harmonic transition-state theory on optB88-vdW//rev-vdW-DF2 predicts that the reaction N2O* → NO* + N* on Mo(110) precovered with 4.5 N(CH3)2 per nm² (1.12 nm² cell) (remark: the same calculation in rev-vdW-DF2 missed its lab check on clean surfaces' barriers; the layer rearranges into a higher form than its reference, and a lower one may exist; any barrier to entering the layer is left out; no saddle, as the path falls straight to the products) has a log₁₀ of the reaction probability per gas-surface collision at 300 °C, without blocking by the layer of 0.0. harmonic transition-state theory on RPBE//rev-vdW-DF2 predicts that the reaction Si3H8* → SiH3SiH2SiH2* + H* on Si-terminated NbSi2(10-12) precovered with 7.8 CH3O per nm² (surface cell area 1.53 nm²) (remark: the barrier may be too high, as the path starts above the reactants' lowest state; the surface itself rearranges; the layer rearranges into a higher form than its reference, and a lower one may exist) has a log₁₀ of the reaction probability per gas-surface collision at 300 °C, without blocking by the layer of -31.8.